VO(H2PO2)2·H2O (C2/c); r2SCAN+U+rVV10 shifted to the HSE06 gap; principal refractive index at 589 nm (axis inclined 28° to c): 1.65; index of refraction at 589 nm along a principal axis tilted 60° from a: 1.70; refractive index nb at 589 nm: 1.80
PbTaNbO6 (P-31c); r2SCAN shifted to the HSE06 gap+SOC; ordinary-ray index of refraction at a wavelength of 589 nm: 2.30; refractive index along the c axis at 589 nm: 2.26